[HSE] β-Ga2O3 in C2/m, C on O's site next to N on O's site, in its lowest form at each charge (remark: not checked against measurements): lowest eigenvalue of the elastic dipole tensor in charge state +1, with the Fermi level at the VBM (positive for lattice expansion) = -1.1 eV, intermediate principal value of the elastic dipole tensor (positive = expansive) for charge state +1, Fermi level at the VBM = 9.8 eV, largest elastic dipole eigenvalue at charge +1, Fermi energy at the valence-band maximum (positive if the lattice expands) = 15.6 eV
[LAK on r2SCAN geometries] amorphous In-Ga oxide (In:Ga = 1:1), O atom (bonded to 1 In and 3 Ga; 2.46 Å from the defect) at an O vacancy (charge 0; the missing O was bonded to 1 In and 2 Ga; nearest metals Ga at 1.5 Å, Ga at 1.6 Å, In at 2.3 Å, In at 3.5 Å and Ga at 3.6 Å) (remark: such values missed their lab check; a learned potential made the glass; includes a lasting rearrangement of the glass): ¹⁷O QCC (C_Q) = 2.77 MHz
[GGA-PBEsol] rock-salt MgO with 2 Be for Mg in 16 formula units, one quasi-random cell, (111) film at +2% biaxial strain, space group P1 (remark: not checked against measurements): deformation energy vs. the unstressed lattice = 14.6 meV per formula unit, mean in-plane stress (positive for tension) = 6.1 GPa
[transition-state theory on rev-vdW-DF2//r2SCAN+rVV10] clean Ru(0001), tetrakis(ethylmethylamido)hafnium adsorbed on a full inhibitor layer of 3-hexyne (bound by hexyne → C6H9* + ½ H2; 3.2 per nm²), less one molecule per cell,, A = 1.57 nm², P = 10 Pa (remark: not checked against measurements; with estimated vibrations): log10 θeq of the intact molecule at 250 °C, neglecting reactions = -11.5
[CCSD(T)//ωB97X-D3(BJ)] gaseous NFCl2, name: dichlorofluoroamine (remark: not checked against measurements): adiabatic ionization energy (AIE) = 10.40 eV, vertical electron affinity = 0.37 eV, adiabatic electron affinity (AEA) with the anion as a loose complex of fragments = 2.22 eV
[DFT-LDA] ZB ZnO containing 4.17% cadmium (cation basis), stress-free, Zn46Cd2O48 SQS supercell, one configuration (remark: not checked against measurements): energy relative to the wurtzite phase = 13.3 meV per formula unit
[r²SCAN] cubic Ni in Fm-3m, cubic, sheared along [100] on (001), cell otherwise free to relax (remark: not checked against measurements): engineering shear strain γm corresponding to the stress maximum = 12.2 %
[r2SCAN (VASP)] cubic Ge in Fd-3m, cubic, Pb_Ge at the (111) CTB, charge state 0, relative to its bulk site (remark: not checked against measurements): segregation energy in a hexagonally stacked layer 1.2 Å from the fault centre = -0.048 eV, relative energy of the site with local cubic stacking at a distance of 2.1 Å from the middle of the fault = -0.009 eV, relative energy of the site with local cubic stacking at a distance of 4.5 Å from the middle of the fault = 0.004 eV, relative energy of the site with local cubic stacking at a distance of 5.3 Å from the middle of the fault = 0.001 eV
[HSE06 on r2SCAN geometries] amorphous In-Ga-Zn oxide (In:Ga:Zn = 1:1:2), Zn atom (bonded to 4 O at 1.94 to 2.09 Å), defect-free, quenched sample 6 (remark: such values missed their lab check; a learned potential made the glass; the sign means little, as η is near 1): ⁶⁷Zn NMR quadrupolar coupling parameter C_Q = -9.6 MHz
[PW6B95-D3(BJ)//ωB97X-D3(BJ)] gas-phase formation of WHF5 and SiH3SiH2F from WF6 and Si2H6 via ligand exchange (remark: not checked against measurements): enthalpy of reaction at 298 K = 54.7 kJ mol⁻¹
[r²SCAN] cubic NiAl in Pm-3m, cubic, gallium diffusion via vacancies, substitutional on the Ni site, paired with V_Ni (remark: not checked against measurements): vacancy–solute binding energy, positive for attraction = 0.09 eV
[r²SCAN] underdense amorphous InGaZnO4 of density 4.75 g/cm³, O atom (bonded to 2 In and 1 Ga; 3.54 Å from the defect) at interstitial H (charge -1; as a hydroxyl; nearest metals Ga at 2.5 Å, Zn at 2.5 Å, Ga at 2.9 Å, Zn at 2.9 Å and Zn at 3.2 Å) (remark: not checked against measurements; a learned potential made the glass; metals trap two of the electrons, and in HSE06 such forms are almost never as stable as charge +1; includes a lasting rearrangement of the glass; without the cell's charged background, about 0.2 eV higher per unit of positive charge; with the core hole its sign may differ): initial-state oxygen 1s core-electron binding energy minus its mean value in the film without defects = 0.00 eV, O 1s binding energy shift in the initial-state approximation, relative to the same atom without the defect = 0.00 eV
[HSE] TiRuGe in Ima2, r2SCAN structure, axes c < a < b: ⟨vF⟩ = 3.18 ×10⁵ m/s
[DLPNO-CCSD(T)/CBS//B3LYP-D4 plus ωB97M-V/SMD solvation] OH⁻ attack on Si(OH)F2-H in water leading to Si–H cleavage, 3 extra explicit H2O, [etchant] = 1 M, associative pathway (remark: this method missed its lab check): Gibbs energy of activation at 25 °C taken as the largest increase from the reactants or any preceding minimum = 80.7 kJ mol⁻¹, per-bond log10 TST rate (rate in s⁻¹) for 1 M etchant at T = 25 °C = -1.4
[binary-encounter-Bethe (BEB) theory on Hartree-Fock orbitals with an ωB97M-V threshold] gaseous AlH(NHMe), name: hydrido(methylamido)aluminium (remark: not checked against measurements): total ionisation cross section σ_ion for 50 eV electrons = 8.83 Å², total ionisation cross section σ_ion for 70 eV electrons = 9.01 Å², total ionisation cross section σ_ion for 100 eV electrons = 8.52 Å², total ionisation cross section σ_ion for 200 eV electrons = 6.50 Å², total ionisation cross section σ_ion for 500 eV electrons = 3.71 Å², total ionisation cross section σ_ion for 1000 eV electrons = 2.22 Å²
[ωB97M-V//ωB97X-D3(BJ)] gas-phase negative ion formation via e⁻ + SeOCl → SeCl⁻ + O (remark: not checked against measurements): thermochemical reaction threshold ΔE(0 K) = 1.45 eV
[r²SCAN] amorphous InGaZnO_x (In/Ga/Zn molar ratio 5/1/3), O atom (bonded to 2 In and 1 Ga; 2.76 Å from the defect) at interstitial H (charge +1; as a hydroxyl; nearest metals Zn at 2.2 Å, Ga at 2.5 Å, In at 2.7 Å, In at 2.7 Å and In at 2.7 Å) (remark: not checked against measurements; a learned potential made the glass; the structure isn't a minimum in HSE06; without the cell's charged background, about 0.2 eV higher per unit of positive charge; with the core hole its sign may differ): initial-state oxygen 1s core-electron binding energy minus its mean value in the film without defects = 0.27 eV, O 1s binding energy shift in the initial-state approximation, relative to the same atom without the defect = 0.06 eV
[r2SCAN+rVV10] Si(100)-(2×1):H with one H on each dimer atom, etch step (*Ge)2(*SiH)SiF + HF(g) → (*Ge)2SiF2 + *SiH2 (HF breaking the Si-Si dimer bond; Ge in place of two of the site's Si neighbours), 1.18 nm² surface cell: zero-point energy contribution to the activation energy from the adsorbed state = -0.10 eV, ZPVE correction to the saddle-point energy relative to isolated reactants = -0.03 eV, zero-point energy contribution to the adsorption energy prior to reaction = 0.07 eV, ΔZPE of reaction (separated reactants → product) = 0.03 eV
[CCSD(T)//PBE0-D3(BJ)] the gas-phase reaction GeMe2Cl2 → GeMe2Cl + Cl: BDE at 298 K = 415.1 kJ mol⁻¹
[r2SCAN on r2SCAN+rVV10 geometries] 4H-SiC(0001) surface with each topmost Si atom capped by one H atom, adsorbed product of the step Si-H* + SiMe3(NMe2) → Si-SiMe3* + HNMe2, adsorption density 1.02 nm⁻² (remark: the product may have lower forms): vacuum level with the adsorbate relative to that of the adsorbate-free surface = -0.35 eV
[ωB97M-V//ωB97X-D3(BJ)] gas-phase dissociative electron attachment e⁻ + HfH(iPr)3 → Hf(iPr)3⁻ + H (remark: not checked against measurements): thermochemical reaction threshold ΔE(0 K) = 3.23 eV
[rev-vdW-DF2] reaction Rh(cyclo[CH2CH2CHCHCH2CHCHCH])(EtCp)* → Rh(EtCp)* + cyclo[CH2CH2CHCHCH2CHCHCH]* on Rh(111) (remark: this method missed its lab check; DFT didn't follow the whole path): reaction barrier measured from the adsorbed reactant = 1.01 eV
[HSE] an O vacancy with added 2 H near the interface of amorphous Al2O3 on amorphous SiO2, 1.2 Å into the amorphous Al2O3 from interface 1 (remark: one site in one model): spin-only total magnetic moment of the supercell, charge state +2 = 0.00 μ_B
[r2SCAN+rVV10//rev-vdW-DF2] Ti(NH2)Cl4 on the N/Ti-terminated (100) surface of TiN (remark: the same calculation in rev-vdW-DF2 missed its lab check): ΔEf [Ti(s), HCl(g), NH3(g), H2(g) reference] = -9.89 eV
[HSE06//r2SCAN+rVV10] Si0.5Ge0.5(100)-(2×1), with one H on each dimer atom, after replacing 4.9 H per nm² by I, removal of one surface atom as SiI4(g), 1.23 nm² surface cell (remark: not checked against measurements; an upper bound; one random arrangement of the alloy): energy cost of removal at the easiest site found, with any ligands abstracted from the surface = 4.16 eV
[RPBE on r2SCAN+rVV10 geometries] lone antimony adatom on suspended monolayer 1H-WSe2 with one W and three of its coordinating Se atoms missing, cut from the upper surface (remark: not checked against measurements; leaving the opening costs more): through-sheet diffusion barrier from above, starting at the landing site = 1.01 eV, penetration barrier from below, relative to the landing site = 0.98 eV
[ωB97X-D3(BJ)] gas-phase silylation reaction SiCl4 + SiHCl3 → Si2Cl6 + HCl: r(Si–Cl) of the reacting bond in the first reactant = 2.02 Å, Mayer bond order in reactant 1 of the Si–Cl bond involved in the reaction = 1.25, Hirshfeld charge q_Si in reactant 1 = 0.34 e, R_H–Si (reacting bond in reactant 2) = 1.47 Å, Mayer bond order of the second reactant's reacting hydrogen–silicon bond = 0.94
[GGA-PBEsol] tetragonal Sc2Ni2Sn in P4/mbm, tetragonal, r2SCAN-optimized geometry: ⟨vF⟩ = 4.46 ×10⁵ m/s
[ωB97M-V//ωB97X-D3(BJ)] gas-phase electron-impact dissociative ionization e + CrI2 → CrI⁺ + I + 2e (remark: not checked against measurements; includes a large, rough spin-orbit shift): thermochemical reaction threshold ΔE(0 K) = 10.29 eV
[GGA-PBEsol] Sc_Al substitutional defect at the Σ3 (112)[1-10] symmetric tilt GB in Al3Sc (L1_2), areal concentration: one antisite defect in every 1.64 nm² (remark: not checked against measurements): ΔE_seg for the lowest-energy segregation site, bulk Al3Sc substitutional reference (negative = attractive) = -1.70 eV
[CCSD(T)//ωB97X-D3(BJ)] gaseous GaMe(AsH3), name: (arsine)(methyl)gallium (remark: not checked against measurements): first vertical ionization energy = 7.53 eV, adiabatic ionization energy (AIE) = 7.13 eV
[PBEsol on r2SCAN geometries] additional Pb atom in F-doped silica glass (SiOF) with 7% F, charge state q = +1, electron chemical potential at midgap, average over the cells' most stable sites (remark: not checked against measurements; the glass is a bond-switching model): solution energy relative to bulk Pb = 1.95 eV, solution energy referenced to the isolated Pb atom = -1.39 eV